DFT results

Calculations on an O monovacancy (V$_\text{O}$) in barium dioxide (BaO$_{2}$) (space group C2/c, No. 15) (atomic chemical potentials pinned by the products of host decomposition) with r2SCAN with HSE06 band edges (remark: further charges may be stable) yield a formation energy (charge 0, Fermi level at VBM) of 0.11 eV. With r2SCAN with HSE06 band edges, we obtain for Zn incorporated on the Mg sublattice (Zn$_\text{Mg}$) in trimagnesium diarsenide (Mg$_{3}$As$_{2}$) (space group Ia$\bar{3}$, No. 206) (at the chemical potential limit most favorable to the defect) a formation energy (charge +2, Fermi level at VBM) of 0.77 eV, a formation energy (charge 0, Fermi level at VBM) of 0.21 eV and a formation energy (charge -2, Fermi level at VBM) of 5.06 eV.